Simulation summary

[HSE06+SOC] Sr2Al2O5 (Ima2), conduction-band electrons: Seebeck coefficient S at T = 300 K and doping concentration 1e+18 cm⁻³ = -397 uV/K, Seebeck coefficient S at T = 300 K and doping concentration 1e+19 cm⁻³ = -207 uV/K, Seebeck coefficient S at T = 300 K and doping concentration 1e+20 cm⁻³ = -66 uV/K